Compound, Space group, Case, Functional, Maximum atom-resolved spin moment [μB]
Fe2CoNiB4, No. 25, 1/1 SL, DFT-PBE, 0.823
ZnMnSeS, No. 156, 2/2 SL, DFT-PBE, 4.357
CrPCl, -, "sheet, two layers, turned 180°, P over Cl", vdW-DF-C09, 2.443
VMoSSeTe2, No. 156, 2/2 SL, hybrid DFT (HSE06), 1.167